crystal	symmetry	case	theory	remark	result
CrMo2CN2	P-6m2	P substituting for N, 1 in 8	PBEsol+DMFT	-	long-time d-shell moment in the paramagnet (maximum over sites) 2.686 μ_B; max. d-shell μ_inst 3.160 μ_B
AuCr4GaS8	F-43m, cubic	neutral V_{S} (next to 1 Au and 3 Cr), 28 atoms per supercell	PBEsol+DMFT	not the ground state	long-time d-shell moment in the paramagnet (maximum over sites) 3.652 μ_B; max. d-shell μ_inst 3.804 μ_B
Ir3Co4Pt	P4mm, tetragonal	-	PBEsol+DMFT	-	long-time d-shell moment in the paramagnet (maximum over sites) 1.131 μ_B; max. d-shell μ_inst 1.731 μ_B
Ta7VCr2Mn2	I4mm	-	PBEsol+DMFT	-	long-time d-shell moment in the paramagnet (maximum over sites) 0.266 μ_B; max. d-shell μ_inst 1.897 μ_B; quasiparticle mass enhancement 1.170
(101)-oriented Co2CuAl3 surface	P4/mmm, tetragonal	film thickness 5.4 Å	PBEsol+DMFT	-	long-time d-shell moment in the paramagnet (maximum over sites) 0.511 μ_B; max. d-shell μ_inst 1.431 μ_B; quasiparticle mass enhancement 1.647
Hf3CrAl3Ge2	P31m, trigonal	-	PBEsol+DMFT	-	long-time d-shell moment in the paramagnet (maximum over sites) 0.624 μ_B; max. d-shell μ_inst 2.081 μ_B
ScAg2CoF7	Imma	Ca substituting for Sc, 1 in 4	PBEsol+DMFT	not the ground state	long-time d-shell moment in the paramagnet (maximum over sites) 2.905 μ_B; max. d-shell μ_inst 2.921 μ_B
K3CrH6	Fm-3m	(110) surface, 8.9 Å film	PBEsol+DMFT	-	long-time d-shell moment in the paramagnet (maximum over sites) 3.318 μ_B; max. d-shell μ_inst 3.495 μ_B
Fe2MnSnN	P4/mmm	Ga substituting for Sn, 12.5% Ga	PBEsol+DMFT	-	long-time d-shell moment in the paramagnet (maximum over sites) 1.724 μ_B; max. d-shell μ_inst 2.519 μ_B
hexagonal MnCoGe	P63/mmc	-	PBEsol+DMFT	-	long-time d-shell moment in the paramagnet (maximum over sites) 3.139 μ_B; max. d-shell μ_inst 3.381 μ_B
Ti3AuC	Pm-3m, cubic	-	PBEsol+DMFT	-	long-time d-shell moment in the paramagnet (maximum over sites) 0.127 μ_B; max. d-shell μ_inst 1.583 μ_B
W2FeB2	P4/mbm, tetragonal	C_{B}, 1 in every 12 substituted	PBEsol+DMFT	-	long-time d-shell moment in the paramagnet (maximum over sites) 1.445 μ_B; max. d-shell μ_inst 2.102 μ_B
MnSb4Se7	C2/m, monoclinic	I_{Se} (next to 1 Mn and 3 Sb), 1 in every 21 substituted	PBEsol+DMFT	not the ground state	long-time d-shell moment in the paramagnet (maximum over sites) 4.770 μ_B; max. d-shell μ_inst 4.796 μ_B
tetragonal SrNbO3	-	neutral V_{Sr}, 40 atoms per supercell	PBEsol+DMFT	-	long-time d-shell moment in the paramagnet (maximum over sites) 0.135 μ_B; max. d-shell μ_inst 1.457 μ_B
WZ gallium arsenide	-	Ru_{Ga}, 1 in every 24 substituted	PBEsol+DMFT	-	long-time d-shell moment in the paramagnet (maximum over sites) 0.406 μ_B; max. d-shell μ_inst 1.442 μ_B
Mn2Fe4Ga2C	P4/mmm, tetragonal	Pb_{Ga}, Pb doping level: 25%	PBEsol+DMFT	-	long-time d-shell moment in the paramagnet (maximum over sites) 2.350 μ_B; max. d-shell μ_inst 2.877 μ_B
Sc3RuGa2Al3	P31m, trigonal	Zn_{Ga}, 1 in every 6 substituted	PBEsol+DMFT	-	long-time d-shell moment in the paramagnet (maximum over sites) 0.066 μ_B; max. d-shell μ_inst 1.421 μ_B
Sc2CoGa	P4/mmm, tetragonal	-	PBEsol+DMFT	-	long-time d-shell moment in the paramagnet (maximum over sites) 0.507 μ_B; max. d-shell μ_inst 1.518 μ_B
Mn2CoAl2B2	Cmmm	Fe substituting for Co, 1 in 5	PBEsol+DMFT	-	long-time d-shell moment in the paramagnet (maximum over sites) 0.437 μ_B; max. d-shell μ_inst 1.866 μ_B
(110)-oriented TiCrMnAl surface	F-43m, cubic	film thickness 6.3 Å	PBEsol+DMFT	-	long-time d-shell moment in the paramagnet (maximum over sites) 3.435 μ_B; max. d-shell μ_inst 3.705 μ_B
ScCoFeGe2	I-4m2, tetragonal	-	PBEsol+DMFT	-	long-time d-shell moment in the paramagnet (maximum over sites) 0.322 μ_B; max. d-shell μ_inst 1.749 μ_B
NbMoSeTe3	P3m1, trigonal	-	PBEsol+DMFT	-	long-time d-shell moment in the paramagnet (maximum over sites) 0.304 μ_B; max. d-shell μ_inst 1.796 μ_B
LaCoBC	P4/nmm, tetragonal	-	PBEsol+DMFT	-	long-time d-shell moment in the paramagnet (maximum over sites) 0.670 μ_B; max. d-shell μ_inst 1.529 μ_B
BaH2Ni3V2O10	R-3m, rhombohedral	Au_{Ni}, 1 in every 6 substituted	PBEsol+DMFT	not the ground state	long-time d-shell moment in the paramagnet (maximum over sites) 1.846 μ_B; max. d-shell μ_inst 1.892 μ_B